First-principles data

SiH2(NMe2)2 adsorbed on Ru(0001), with a quarter layer of O in hcp hollows (2×2) (not dissociated, surface concentration 0.99E14 cm-2) was studied in rev-vdW-DF2 (remark: at best metastable, as a reacted form is lower in r2SCAN+rVV10; a bond of the surface opens), where its shortest bond from adsorbate Si to surface O equals 1.66 Å.
Within r2SCAN+rVV10, SiCl2(ads) on a-HfO2, OH site density 6.7 /nm² (not dissociated, surface concentration 0.84E14 cm-2) (remark: one small patch, and a learned potential made the glass; a bond of the surface opens) is found to have a shortest bond from adsorbate Si to surface O of 1.67 Å, a shortest hydrogen bond (O-H···Cl, from the surface's H to the acceptor) of 2.20 Å and a largest change in Si-Cl bond length on adsorption of 0.230 Å.
Within r2SCAN+rVV10, SiCl2/α-cristobalite SiO2(101), single-silanol density 4.9 nm⁻² (not dissociated, surface concentration 0.61E14 cm-2) (remark: at best metastable, as a reacted form is lower in r2SCAN+rVV10) is found to have a shortest bond from adsorbate Si to surface O of 1.99 Å, a shortest hydrogen bond (O-H···Cl, from the surface's H to the acceptor) of 2.23 Å and a largest change in Si-Cl bond length on adsorption of 0.089 Å.